Simulation summary

crystal; system; theory; remark; ε(+3/+2) − E_VBM, a-Al2O3 [eV]
O vacancy with added N near the amorphous Al2O3/amorphous SiO2 interface; 0.6 Å into the a-Al2O3 from interface 1; HISS; "one site in one model; one charge is only metastable; the glass itself may hold the carrier; an unsure charge correction; the same calculation in HSE06 missed its lab check"; -0.21